DFT results

crystal & symmetry & system & experiment & functional & result \\
\hline
ordered Si$_{0.5}$Ge$_{0.125}$Sn$_{0.375}$ & Cmm2 & neutral Si vacancy (V$_{Si}$) (next to 1 Ge, 2 Si and 1 Sn), 32-atom cell, from the pure elements & - & r2SCAN & energy of formation 1.45 eV \\
Mg3VRh4 & P4/mmm & neutral Mg vacancy (8-fold site), 32-atom cell & - & r2SCAN+D3(BJ)-ATM & density of states within about 0.4 eV of the Fermi energy 0.736 states/eV per atom; spin polarisation of the electronic states near the Fermi level 23.70 %; M$_{tot}$ per cell 2.208 μB; largest atomic spin magnetic moment 0.621 μB \\
(001) NiTi$_2$O$_5$ surface & Cmcm & 14.8 Å film & - & HISS & calculated energy gap 4.31 eV \\
antiperovskite TlCa$_3$N & - & Na-on-Ca substitution (NaCa), 1 of 24 replaced & - & r2SCAN & substitution energy E$_{sub}$ 1.41 eV \\
CsKTe$_3$ & Cmc2$_1$ & - & - & HSE06 & density 4.261 g/cc; mean distance to the closest neighbouring atom 3.156 angstrom; lattice parameter along the a axis 8.717 angstrom; lattice parameter b 11.64 angstrom; unit cell dimension c 8.521 angstrom; average distance between K and its 8 nearest neighbours 3.811 angstrom \\
NbV5W4 & P4/mmm & (110) surface, 6.5 Å film & - & MS-B86bl & workfunction 4.71 eV \\
CdC$_2$N$_2$S$_2$ & C2/c & - & CdC2N2S2 (phase not stated): formation enthalpy = 12.43 kcal/mol (298 K) & r2SCAN & enthalpy of formation 0.02 eV atom⁻¹ \\
TaW$_2$ & P6$_3$/mmc & - & - & HSE06 & elastic constant C$_{33}$ 440.1 GPa; elastic constant C$_{44}$ 81.66 GPa; isotropic Poisson ratio (VRH) 0.333; aggregate compressional wave velocity V$_P$ 4.870 km/s; polycrystalline transverse sound velocity 2.436 km/s; θ$_D$ from the mean sound velocity 314.8 K \\